* C$_{14}$H$_{28}$N$_{4}$O$_{18}$S$_{2}$V$_{2}$ (P$\bar{1}$, no. 2): r2SCAN+rVV10 mean Bader charge (N) -1.13 e, mean Bader charge (H) 0.21 e, mean Bader charge (V) 2.11 e, mean Bader charge (C) 0.65 e, mean Bader charge (O) -1.26 e, mean Bader charge (S) 4.06 e
* CaBiMn2O6 (Pmn21): r2SCAN+U log moment slope with log volume 0.51, hydrostatic bulk modulus 176 GPa